According to r2SCAN meta-GGA, W2Al (P-3m1) has an absorptive part of the interband relative permittivity at 0.5 eV of 28, an absorptive part of the interband relative permittivity at 0.75 eV of 17, an absorptive part of the interband relative permittivity at 1 eV of 14, an absorptive part of the interband relative permittivity at 1.25 eV of 15, an absorptive part of the interband relative permittivity at 1.5 eV of 13 and an absorptive part of the interband relative permittivity at 2 eV of 17.